According to RPBE//r2SCAN+rVV10, an inhibitor layer of 1-octanethiol (bound by OctSH → C8H17S* + ½ H2) on clean TiN(100) surface (lateral cell area: 1.78 nm²) (remark: r2SCAN+rVV10 missed its lab check on layers' densities and losses; the layer may not be full) has a saturated surface coverage, with filling stopped when sites run out or the energy gain per further molecule is more than 1.0 eV below that of the first of 5.0 molecules per nm².
At the r2SCAN-D4//ωB97X-D3(BJ) level, gaseous MoCl4(OiPr) (name: tetrachloro(isopropoxo)molybdenum) (remark: not checked against measurements; the ion is at best metastable) shows an adiabatic ionisation potential (AIP) of 8.10 eV.
According to RPBE-D3//r2SCAN+rVV10, H2S/β-Si3N4(0001) with 6.0 OH and 6.0 NH per nm² (adsorbed without dissociation, 0.67/nm²) (remark: not checked against measurements; the surface is metastable, as it has a lower form) has an adsorption energy, negative when adsorption is favourable of -0.32 eV.
At the GGA-PBEsol level, perovskite CaTiO3 with 1 Y for Ca and 1 Al for Ti in 8 formula units (one quasi-random cell, stress-free, space group P1, pseudocubic axes a ≤ b ≤ c) (remark: not checked against measurements) shows a length of lattice vector a of 3.780 angstrom, a b lattice parameter of 3.793 angstrom, a unit cell parameter c of 3.802 angstrom, a formula unit volume V_fu of 54.50 Å³, an average bond angle at anions shared by neighboring octahedra of 153.3 deg and a greatest deviation of any interaxial angle from 90° of 1.2 deg.
At the ωB97M-V//PBE0-D3(BJ) level, the gas-phase reaction W(OEt)5 → W(OH)(OEt)4 + C2H4 (remark: not checked against measurements) shows a ΔH_298K for the reaction of 60.4 kJ mol⁻¹, a free energy change ΔG for the reaction at 298 K, 1 bar of 13 kJ mol⁻¹, a free energy change ΔG for the reaction at 500 K, 1 bar of -21 kJ mol⁻¹ and a free energy change ΔG for the reaction at 700 K, 1 bar of -55 kJ mol⁻¹.
According to optB88-vdW//rev-vdW-DF2, the reaction cyclo[CH(O)CH2CHCHCHCH]* → cyclo[CCH2CH(O)CHCHCH]* + H* on Mo(110) (remark: the same calculation in rev-vdW-DF2 missed its lab check) has an activation energy from the adsorbed reactant of 0.65 eV.
At the B2GP-PLYP-D3(BJ)//ωB97X-D3(BJ) level, the gas-phase dissociation Te(NMe2) → Te + NMe2 (remark: not checked against measurements) shows a BDE at 0 K of 1.91 eV.
According to transition-state theory on HSE06-D3(BJ)//r2SCAN+rVV10, the reaction O-[C4H12NSi]* + Ru(EtCp)2 → O-Ru(EtCp)* + [C4H12NSi]EtCp* (Ru(EtCp)2 = bis(ethylcyclopentadienyl)ruthenium) at a full inhibitor layer of bis(dimethylamino)dimethylsilane (bound by SiMe2(NMe2)2 + H* → SiC4H12N* + C2H7N; 2.3 per nm²), less one molecule per cell, on hydroxylated monoclinic ZrO2(-111), with 4.5 bridging OH per nm² (1.33 nm² cell, gas at 10 Pa) (remark: not checked against measurements; from a constrained structure, not a true saddle; the final products' energy is unknown; with estimated vibrations) has a log10 of the site-normalised net rate (s⁻¹) at 150 °C, parallel reactions not considered of -73.6, a log10 of the site-normalised net rate (s⁻¹) at 250 °C, parallel reactions not considered of -59.2 and a log10 of the site-normalised net rate (s⁻¹) at 350 °C, parallel reactions not considered of -50.0.